Relaxed structures from a DFT study of Sn on Ga's site at the As core of the Lomer edge dislocation in GaAs (F-43m)

They can include metastable forms and reference structures, such as a clean host or a free molecule. Learned potentials proposed many of the starting structures, and made any amorphous part.

The defect in the dipole's cell (As280Ga279Sn, charge -1), relaxed in r2SCAN:
560
Lattice="19.9079 -20.1493 -2.0116 19.9108 20.1493 1.9971 0 0 16.0337" pbc="T T T"
As 19.529 -19.478 -1.898
Ga 19.956 -17.971 0.041
As 22.058 -16.557 0
As 18.083 -16.485 0.002
Ga 24.44 -12.271 0
Ga 20.452 -12.221 0.004
Ga 16.541 -12.13 0
Ga 12.628 -11.981 -0.004
As 26.514 -10.886 -0.01
As 22.464 -10.794 -0.005
As 10.612 -10.675 -0.004
As 14.631 -10.672 -0.004
As 18.53 -10.744 -0.006
Ga 8.628 -6.676 -0.003
Ga 12.595 -6.673 -0.005
Ga 16.497 -6.559 -0.006
Ga 20.372 -6.467 -0.007
Ga 24.388 -6.46 -0.008
Ga 28.477 -6.396 -0.01
Ga 32.55 -6.401 -0.012
As 10.61 -5.363 -0.004
As 6.721 -5.225 -0.003
As 14.5 -5.223 -0.005
As 18.355 -5.034 -0.007
As 22.322 -5.022 -0.009
As 26.365 -4.977 -0.008
As 34.666 -4.991 -0.013
As 30.512 -4.881 -0.01
Ga 9.396 -1.24 -0.004
Ga 11.83 -1.239 -0.004
Ga 1.564 -0.769 0.012
Ga 5.554 -0.826 -0.001
Ga 15.678 -0.821 -0.006
Ga 19.692 -0.738 -0.007
Ga 23.732 -0.696 -0.007
Ga 37.242 -0.746 -0.007
Ga 27.795 -0.627 -0.01
Ga 33.228 -0.643 -0.008
As 19.549 -19.407 2.007
Ga 18.308 -15.069 2.006
Ga 22.264 -15.126 2.004
As 20.341 -13.65 2
As 24.35 -13.733 1.995
As 16.474 -13.514 1.998
Ga 18.531 -9.35 1.999
Ga 26.503 -9.399 1.995
Ga 10.612 -9.332 2
Ga 14.623 -9.327 2
Ga 22.464 -9.349 1.999
As 8.601 -8.018 2.001
As 12.619 -8.014 2
As 16.575 -7.928 1.999
As 20.472 -7.892 1.997
As 24.472 -7.921 1.996
As 28.503 -7.891 1.994
Ga 10.611 -4.03 2
Ga 6.84 -3.864 2.001
Ga 14.385 -3.861 1.999
Ga 18.162 -3.62 1.998
Ga 22.134 -3.59 1.995
Ga 26.229 -3.517 1.997
Ga 34.789 -3.536 1.994
Ga 30.513 -3.38 1.994
As 8.786 -2.512 2.001
As 12.435 -2.514 2
As 5.114 -2.214 2.003
As 16.109 -2.213 1.998
As 20.048 -2.143 1.997
As 24.061 -2.116 1.998
As 36.963 -2.142 2.005
As 28.217 -2.015 1.994
As 32.808 -2.021 1.998
Ga 8.189 1.908 2.002
Ga 13.05 1.907 1.999
Ga 4.067 2.103 2.012
Ga 17.177 2.099 1.997
Ga 21.191 2.148 1.998
Ga 25.11 2.213 1.995
Ga 35.941 2.213 2
Ga 28.788 2.673 1.998
Ga 32.259 2.667 1.99
As 10.614 3.102 2.001
As 6.246 3.469 2.005
As 14.989 3.465 1.999
As 19.095 3.583 1.999
As 23.056 3.653 1.996
As 26.766 3.931 1.996
As 34.283 3.928 1.992
As 30.526 4.269 1.993
Ga 8.601 7.716 2.002
Ga 12.628 7.711 2.001
Ga 16.704 7.858 1.999
Ga 20.69 7.905 1.996
Ga 24.591 8.006 1.996
Ga 28.508 8.167 1.994
As 10.614 9.234 2
As 14.626 9.252 2.001
As 18.677 9.339 1.997
As 22.604 9.396 1.996
As 26.5 9.469 1.995
Ga 24.637 13.585 1.994
Ga 16.74 13.675 1.999
Ga 20.761 13.671 1.997
As 18.808 15.117 2
As 22.777 15.111 1.995
Ga 19.951 -17.992 3.998
As 22.048 -16.56 3.998
As 18.087 -16.486 4.003
Ga 24.435 -12.278 3.998
Ga 20.451 -12.227 4.002
Ga 16.544 -12.135 4.001
Ga 12.628 -11.981 4.004
As 26.509 -10.89 3.996
As 22.462 -10.797 4.001
As 10.612 -10.675 4.004
As 14.634 -10.675 4.003
As 18.531 -10.747 4.001
Ga 8.628 -6.676 4.005
Ga 12.594 -6.671 4.003
Ga 16.497 -6.558 4.003
Ga 20.372 -6.467 4.001
Ga 24.389 -6.459 3.999
Ga 28.478 -6.395 3.998
Ga 32.552 -6.4 3.997
As 10.609 -5.362 4.005
As 6.721 -5.225 4.005
As 14.5 -5.222 4.003
As 18.355 -5.033 4.002
As 22.322 -5.022 4
As 26.366 -4.976 4.001
As 34.668 -4.99 3.997
As 30.514 -4.88 3.998
Ga 9.396 -1.239 4.005
Ga 11.831 -1.239 4.005
Ga 5.553 -0.822 4.008
Ga 15.678 -0.821 4.003
Ga 1.54 -0.738 4.012
Ga 19.692 -0.738 4.001
Ga 23.732 -0.696 4.002
Ga 37.3 -0.699 3.996
Ga 27.797 -0.626 3.998
Ga 33.245 -0.633 3.999
As 7.748 0.529 4.006
As 13.479 0.527 4.003
As 3.678 0.698 4.011
As 17.552 0.697 4.001
As 21.586 0.748 4.002
As 25.611 0.835 3.999
As 35.434 0.84 4
As 29.279 1.334 4
As 31.768 1.332 3.995
Ga 10.615 4.628 4.005
Ga 6.406 4.914 4.008
Ga 14.827 4.907 4.003
Ga 18.88 5.006 4.003
Ga 22.837 5.062 4
Ga 26.676 5.302 4
Ga 34.372 5.302 3.996
Ga 30.525 5.568 3.997
As 8.583 6.21 4.005
As 12.647 6.206 4.004
As 16.792 6.406 4.004
As 20.802 6.485 4
As 24.661 6.631 4
As 28.515 6.832 3.998
As 32.534 6.834 3.997
Ga 10.61 10.74 4.005
Ga 14.63 10.741 4.005
Ga 18.672 10.784 4.001
Ga 22.604 10.789 4.001
Ga 26.51 10.814 3.999
As 16.662 12.216 4.004
As 20.661 12.248 4.001
As 24.558 12.216 3.999
As 12.626 12.254 4.005
Ga 18.995 16.545 4.004
Ga 22.978 16.515 4.005
As 21.088 17.992 4.014
As 19.549 -19.407 5.988
Ga 18.308 -15.069 6.001
Ga 22.264 -15.127 5.992
As 20.341 -13.65 6.005
As 24.35 -13.733 5.999
As 16.474 -13.514 6.004
Ga 18.531 -9.35 6.003
Ga 26.503 -9.399 5.998
Ga 10.612 -9.333 6.008
Ga 14.623 -9.328 6.005
Ga 22.464 -9.349 6.003
As 8.602 -8.018 6.009
As 12.619 -8.014 6.007
As 16.575 -7.928 6.006
As 20.472 -7.892 6.004
As 24.472 -7.921 6.003
As 28.503 -7.891 6
Ga 10.611 -4.03 6.009
Ga 6.84 -3.864 6.01
Ga 14.385 -3.861 6.008
Ga 18.162 -3.62 6.006
Ga 22.134 -3.59 6.004
Ga 26.229 -3.517 6.005
Ga 34.8 -3.524 5.997
Ga 30.517 -3.377 6.001
As 8.787 -2.512 6.009
As 12.436 -2.514 6.009
As 5.116 -2.215 6.01
As 16.109 -2.213 6.007
As 20.048 -2.143 6.005
As 24.061 -2.116 6.006
As 36.976 -2.125 5.995
As 28.218 -2.014 6.002
As 32.816 -2.017 6.002
Ga 8.187 1.91 6.01
Ga 13.049 1.907 6.008
Ga 4.06 2.106 6.013
Ga 17.177 2.099 6.005
Ga 21.191 2.148 6.006
Ga 25.111 2.213 6.003
Ga 35.947 2.217 6.001
Ga 28.789 2.672 6.005
Ga 32.26 2.669 5.998
As 10.614 3.102 6.009
As 6.244 3.469 6.01
As 14.989 3.465 6.007
As 19.095 3.583 6.007
As 23.056 3.652 6.004
As 26.767 3.93 6.004
As 34.284 3.928 5.999
As 30.526 4.269 6.001
Ga 8.599 7.715 6.008
Ga 12.628 7.71 6.008
Ga 16.704 7.858 6.008
Ga 20.69 7.905 6.005
Ga 24.591 8.006 6.004
Ga 28.509 8.166 6.002
As 10.613 9.233 6.008
As 14.626 9.251 6.009
As 18.677 9.338 6.005
As 22.604 9.396 6.005
As 26.5 9.468 6.002
Ga 24.639 13.582 6.005
Ga 16.742 13.677 6.008
Ga 20.761 13.671 6.006
As 18.809 15.118 6.009
As 22.779 15.106 6.008
Ga 19.956 -17.972 7.955
As 22.058 -16.557 7.995
As 18.082 -16.485 8.004
Ga 24.441 -12.27 7.995
Ga 20.452 -12.221 8.001
Ga 16.541 -12.129 8.002
Ga 12.628 -11.981 8.011
As 26.514 -10.886 8.002
As 22.464 -10.795 8.007
As 10.612 -10.675 8.013
As 14.631 -10.672 8.01
As 18.531 -10.744 8.008
Ga 8.628 -6.676 8.014
Ga 12.595 -6.673 8.012
Ga 16.498 -6.559 8.011
Ga 20.372 -6.467 8.008
Ga 24.389 -6.46 8.007
Ga 28.477 -6.397 8.005
Ga 32.552 -6.4 8.002
As 10.61 -5.363 8.013
As 6.722 -5.225 8.014
As 14.501 -5.223 8.012
As 18.355 -5.034 8.01
As 22.322 -5.022 8.008
As 26.366 -4.977 8.009
As 34.668 -4.99 7.995
As 30.513 -4.881 8.004
Ga 9.396 -1.238 8.012
Ga 11.831 -1.239 8.013
Ga 5.553 -0.822 8.013
Ga 15.678 -0.821 8.011
Ga 1.54 -0.738 8.014
Ga 19.692 -0.738 8.009
Ga 23.732 -0.696 8.01
Ga 37.3 -0.699 7.994
Ga 27.796 -0.626 8.006
Ga 33.244 -0.633 8.006
As 7.748 0.529 8.013
As 13.479 0.527 8.011
As 3.678 0.698 8.014
As 17.552 0.697 8.009
As 21.586 0.748 8.011
As 25.611 0.835 8.008
As 35.434 0.839 8.002
As 29.279 1.335 8.009
As 31.768 1.332 8.002
Ga 10.615 4.628 8.012
Ga 6.406 4.914 8.012
Ga 14.827 4.907 8.011
Ga 18.881 5.006 8.011
Ga 22.837 5.063 8.008
Ga 26.676 5.302 8.008
Ga 34.372 5.302 8.001
Ga 30.525 5.569 8.005
As 8.583 6.21 8.013
As 12.647 6.206 8.012
As 16.792 6.406 8.012
As 20.802 6.485 8.009
As 24.661 6.631 8.009
As 28.515 6.833 8.006
As 32.534 6.834 8.005
Ga 10.609 10.739 8.011
Ga 14.63 10.74 8.013
Ga 18.672 10.783 8.01
Ga 22.604 10.788 8.009
Ga 26.512 10.812 8.007
As 16.663 12.216 8.011
As 20.661 12.247 8.009
As 24.56 12.212 8.007
As 12.625 12.252 8.012
Ga 22.974 16.524 8.008
Ga 18.998 16.553 8.011
As 21.086 18.003 8.01
As 19.529 -19.479 9.892
Ga 22.282 -15.09 9.962
Ga 18.31 -15.046 9.98
As 24.368 -13.718 10.003
As 20.345 -13.639 10.011
As 16.468 -13.504 10.009
Ga 18.532 -9.35 10.012
Ga 26.503 -9.4 10.008
Ga 10.612 -9.333 10.017
Ga 14.624 -9.329 10.015
Ga 22.465 -9.349 10.011
As 8.602 -8.018 10.018
As 12.62 -8.015 10.016
As 16.576 -7.929 10.015
As 20.473 -7.893 10.013
As 24.472 -7.922 10.012
As 28.503 -7.892 10.009
Ga 10.611 -4.03 10.017
Ga 6.84 -3.864 10.018
Ga 14.385 -3.861 10.016
Ga 18.162 -3.62 10.014
Ga 22.134 -3.59 10.012
Ga 26.229 -3.517 10.013
Ga 34.789 -3.536 9.999
Ga 30.513 -3.381 10.007
As 8.787 -2.513 10.016
As 12.435 -2.514 10.017
As 5.114 -2.214 10.017
As 16.109 -2.213 10.015
As 20.048 -2.143 10.013
As 24.061 -2.116 10.014
As 36.963 -2.142 9.984
As 28.217 -2.015 10.01
As 32.809 -2.021 10.006
Ga 8.189 1.909 10.017
Ga 13.05 1.907 10.016
Ga 4.067 2.103 10.013
Ga 17.177 2.099 10.014
Ga 21.191 2.148 10.015
Ga 25.11 2.214 10.012
Ga 35.94 2.213 10.002
Ga 28.788 2.673 10.012
Ga 32.258 2.667 10.006
As 10.614 3.101 10.016
As 6.246 3.469 10.016
As 14.989 3.465 10.015
As 19.095 3.583 10.016
As 23.056 3.653 10.013
As 26.766 3.931 10.012
As 34.282 3.928 10.006
As 30.526 4.269 10.01
Ga 8.601 7.716 10.015
Ga 12.628 7.71 10.016
Ga 16.704 7.858 10.016
Ga 20.69 7.905 10.013
Ga 24.591 8.006 10.013
Ga 28.508 8.166 10.011
As 10.614 9.233 10.016
As 14.626 9.251 10.017
As 18.677 9.339 10.014
As 22.604 9.395 10.013
As 26.5 9.468 10.012
Ga 24.64 13.582 10.01
Ga 16.742 13.677 10.015
Ga 20.761 13.671 10.013
As 18.81 15.118 10.013
As 22.78 15.106 10.008
Sn 19.986 -18.004 12.014
As 22.182 -16.47 12.015
As 17.99 -16.411 12.02
Ga 24.438 -12.271 12.015
Ga 20.455 -12.22 12.019
Ga 16.546 -12.133 12.018
Ga 12.629 -11.981 12.02
As 26.513 -10.887 12.013
As 22.465 -10.794 12.018
As 10.613 -10.675 12.021
As 14.635 -10.675 12.02
As 18.532 -10.744 12.018
Ga 8.628 -6.676 12.022
Ga 12.595 -6.673 12.02
Ga 16.497 -6.559 12.019
Ga 20.372 -6.467 12.017
Ga 24.388 -6.46 12.016
Ga 28.477 -6.397 12.014
Ga 32.55 -6.401 12.011
As 10.61 -5.362 12.021
As 6.721 -5.225 12.022
As 14.5 -5.223 12.02
As 18.355 -5.034 12.019
As 22.322 -5.023 12.016
As 26.365 -4.977 12.017
As 34.666 -4.991 12.006
As 30.512 -4.881 12.012
Ga 9.396 -1.24 12.02
Ga 11.83 -1.239 12.021
Ga 1.564 -0.769 12.014
Ga 5.554 -0.826 12.021
Ga 15.678 -0.821 12.019
Ga 19.692 -0.738 12.018
Ga 23.732 -0.696 12.019
Ga 37.243 -0.747 11.997
Ga 27.795 -0.627 12.014
Ga 33.229 -0.642 12.012
As 7.748 0.529 12.022
As 13.48 0.526 12.02
As 3.679 0.701 12.022
As 17.552 0.697 12.018
As 21.586 0.748 12.019
As 25.61 0.835 12.016
As 35.418 0.835 12.003
As 29.275 1.335 12.017
As 31.763 1.33 12.01
Ga 10.618 4.628 12.02
Ga 6.414 4.914 12.017
Ga 14.828 4.907 12.019
Ga 18.881 5.006 12.02
Ga 22.837 5.063 12.017
Ga 26.676 5.302 12.016
Ga 34.371 5.3 12.008
Ga 30.525 5.568 12.014
As 8.587 6.211 12.021
As 12.648 6.206 12.021
As 16.792 6.406 12.021
As 20.802 6.485 12.017
As 24.661 6.631 12.017
As 28.515 6.833 12.015
As 32.534 6.834 12.014
Ga 10.61 10.739 12.02
Ga 14.63 10.741 12.021
Ga 18.672 10.784 12.018
Ga 22.604 10.789 12.017
Ga 26.51 10.814 12.016
As 16.662 12.216 12.019
As 20.661 12.248 12.017
As 24.558 12.216 12.016
As 12.626 12.253 12.019
Ga 18.995 16.545 12.018
Ga 22.978 16.515 12.011
As 21.088 17.992 12.007
As 24.367 -13.719 14.025
As 20.346 -13.638 14.027
As 16.469 -13.505 14.027
Ga 18.532 -9.35 14.024
Ga 26.503 -9.399 14.019
Ga 10.612 -9.333 14.025
Ga 14.624 -9.329 14.024
Ga 22.465 -9.349 14.024
As 8.602 -8.018 14.026
As 12.62 -8.015 14.024
As 16.576 -7.929 14.024
As 20.473 -7.892 14.022
As 24.472 -7.922 14.021
As 28.503 -7.891 14.018
Ga 10.61 -4.03 14.025
Ga 6.84 -3.864 14.026
Ga 14.385 -3.861 14.024
Ga 18.162 -3.62 14.023
Ga 22.133 -3.59 14.021
Ga 26.228 -3.517 14.022
Ga 34.782 -3.54 14.014
Ga 30.51 -3.382 14.018
As 8.786 -2.512 14.025
As 12.435 -2.514 14.026
As 5.114 -2.213 14.027
As 16.109 -2.213 14.023
As 20.048 -2.143 14.022
As 24.06 -2.116 14.023
As 36.96 -2.147 14.011
As 28.216 -2.015 14.019
As 32.805 -2.023 14.019
Ga 8.202 1.906 14.026
Ga 13.052 1.906 14.024
Ga 4.113 2.083 14.029
Ga 17.177 2.099 14.022
Ga 21.19 2.147 14.023
Ga 25.109 2.213 14.02
Ga 35.901 2.185 14.018
Ga 28.784 2.671 14.021
Ga 32.25 2.666 14.015
As 10.619 3.102 14.025
As 6.266 3.474 14.027
As 14.99 3.465 14.024
As 19.095 3.583 14.024
As 23.055 3.652 14.021
As 26.764 3.931 14.021
As 34.273 3.93 14.016
As 30.521 4.27 14.018
Ga 8.601 7.716 14.025
Ga 12.628 7.71 14.025
Ga 16.704 7.858 14.024
Ga 20.69 7.905 14.022
Ga 24.592 8.006 14.021
Ga 28.509 8.166 14.019
As 10.614 9.233 14.024
As 14.626 9.252 14.026
As 18.677 9.339 14.022
As 22.604 9.396 14.022
As 26.501 9.468 14.02
Ga 24.637 13.585 14.021
Ga 16.739 13.675 14.024
Ga 20.761 13.671 14.022
As 18.808 15.116 14.022
As 22.777 15.111 14.021
Ga 22.282 -15.09 14.067
Ga 18.31 -15.046 14.061
As 7.748 0.53 16.031
As 13.48 0.526 16.029
As 3.679 0.701 16.037
As 17.552 0.697 16.026
As 21.586 0.748 16.027
As 25.61 0.835 16.024
As 35.417 0.834 16.033
As 29.275 1.335 16.026
As 31.763 1.33 16.02
Ga 10.618 4.628 16.031
Ga 6.415 4.914 16.038
Ga 14.827 4.907 16.028
Ga 18.881 5.006 16.028
Ga 22.837 5.063 16.025
Ga 26.676 5.302 16.025
Ga 34.371 5.3 16.023
Ga 30.525 5.569 16.023
As 8.587 6.211 16.031
As 12.648 6.206 16.029
As 16.792 6.406 16.029
As 20.802 6.485 16.026
As 24.661 6.631 16.026
As 28.515 6.833 16.023
As 32.534 6.834 16.022
Ga 10.61 10.739 16.029
Ga 14.629 10.74 16.03
Ga 18.672 10.783 16.026
Ga 22.603 10.789 16.026
Ga 26.51 10.814 16.024
As 16.662 12.216 16.028
As 20.661 12.248 16.026
As 24.558 12.215 16.024
As 12.625 12.254 16.028
Ga 18.994 16.543 16.028
Ga 22.974 16.524 16.025
As 21.081 18.005 16.027
